Ta on Hf's site next to interstitial H in HfO2 (space group Pca21) (charge -2, C1 symmetry, atom: the defect's H, with 1 Ta, 3 O and 2 Hf as neighbours) was studied in r2SCAN, where its single-atom (Einstein) wavenumber (stiffest axis, with all other atoms held) equals 1892 cm-1, its single-atom (Einstein) wavenumber (middle axis, with all other atoms held) equals 1309 cm-1 and its single-atom (Einstein) wavenumber (softest axis, with all other atoms held) equals 843 cm-1.